Task: estimate the r2SCAN result for hcp Fe (P63/mmc) (no spin).
Answer: enthalpy of formation 0.7 eV per atom

Q: What does optB86b-vdW give for Br3La4Rh2 (#164)?
A: The calculated density is 6.17 g/cm3, the decomposition energy (negative if stable) is 34 meV per atom and the N(EF) is 0.59 per eV per atom.

Q: What does r²SCAN+rVV10 give for In17RuSe27 (#1) (remark: the magnetic order is undecided)?
A: The maximum local moment m_max is 0.71 Bohr magnetons, the spontaneous magnetization is 0.00 T and the energy gain of the FM state over the most stable alternative spin configuration is -1 meV per magnetic atom.

Q: What does r2SCAN give for CoP3 (#204)?
A: The shear modulus is 131 GPa and the Young's modulus is 307 GPa.

Task: estimate the r²SCAN+rVV10 result for the (100) LaO9Ta3 surface (#63).
Answer: VBM depth below vacuum 7.5 eV

Q: What does the study of adsorption in HSE06+D4 (starting from r²SCAN+rVV10's structures) give for the (010) HgRb4Se3 surface (#9)?
A: The ΔE_ads of H (HSE06-D4) is 0.50 eV.

Task: estimate the the study of a defect in DD-RSH-CAM (with r²SCAN's lattice and size correction) result for a Zn dopant on an Y site in pyrochlore Ge2O7Y2.
Answer: DD-RSH-CAM donor ionization energy 4.86 eV, acceptor charge transition level (CTL) of the defect above EV in DD-RSH-CAM 2.07 eV and min(ET − EV, EC − ET) for the deepest defect level in DD-RSH-CAM 2.07 eV

Q: What does PBEsol give for the (102) chalcopyrite AgGaS2 surface (#122)?
A: The surface energy σ is 0.5 J m⁻².

Task: estimate the r2SCAN result for the (210) FeSi-type OsSi surface.
Answer: surface energy σ 2.5 J m⁻²

Q: What does HSE06 give for MgSi (#11)?
A: The theoretical bandgap energy is 0.0 eV.

Task: estimate the r2SCAN result for a neutral Ge vacancy in BaGe4O9 (#150).
Answer: change in net magnetic moment per vacancy 0.00 Bohr magnetons

Task: estimate the r2SCAN result for Nb7Re (I4/mmm).
Answer: shear modulus 41 GPa and Young's modulus 114 GPa

Q: What does HSE06 give for Sr4FeRh2O9 (P321)?
A: The theoretical bandgap energy is 1.7 eV.

Q: What does r²SCAN0 give for Ba9Ca17O27V (#156) (remark: the magnetic order is undecided)?
A: The magnetic moment is 0.1 Bohr magnetons per atom.

Q: What does r2SCAN give for Bi2Ir2O7 (Fd-3m)?
A: The enthalpy of formation is -1.1 eV per atom.

Q: What does HSE06 give for STeZn2 (#122)?
A: The theoretical Eg^dir is 2.57 eV.